DFT results

- gas-phase reaction Mo(O)HBr3 → MoOBr2 + HBr: transition-state theory on CCSD(T)//ωB97M-V (remark: not checked against measurements; the products need a change of spin) common logarithm of the unimolecular rate coefficient in the high-pressure limit (s⁻¹), 200 °C 4.2, common logarithm of the unimolecular rate coefficient in the high-pressure limit (s⁻¹), 300 °C 5.9, common logarithm of the unimolecular rate coefficient in the high-pressure limit (s⁻¹), 400 °C 7.1